{"formula": "hafnium yttrium silicon oxynitride glass (Y/(Hf+Y+Si) = 0.31, Si/(Hf+Y+Si) = 0.08, N/(N+O) = 0.08)", "xc": "r²SCAN", "remark": "a learned potential made the glass", "static relative permittivity": 17.418}
{"formula": "Hf0.56Ba0.44O1.56 glass", "xc": "r²SCAN", "remark": "a learned potential made the glass", "static relative permittivity": 15.174}
{"formula": "Ta0.41Zr0.35Ti0.24O2.21 glass", "xc": "r²SCAN", "remark": "a learned potential made the glass", "static relative permittivity": 22.483}
{"formula": "silicon boron magnesium oxynitride glass (B/(Si+B+Mg) = 0.37, Mg/(Si+B+Mg) = 0.11, N/(N+O) = 0.17)", "xc": "r²SCAN", "remark": "a learned potential made the glass", "static relative permittivity": 4.812}
{"formula": "aluminum silicon oxynitride glass (Si/(Al+Si) = 0.27, N/(N+O) = 0.43)", "xc": "r²SCAN", "remark": "a learned potential made the glass", "static relative permittivity": 9.013}
{"formula": "aluminum boron oxynitride glass (B/(Al+B) = 0.45, N/(N+O) = 0.21)", "xc": "r²SCAN", "remark": "a learned potential made the glass", "static relative permittivity": 6.990}
{"formula": "Se0.77Ge0.23 glass", "xc": "r²SCAN", "remark": "a learned potential made the glass", "static relative permittivity": 8.051}
{"formula": "amorphous Si70Sr30 oxide", "xc": "r²SCAN", "remark": "a learned potential made the glass", "static relative permittivity": 7.016}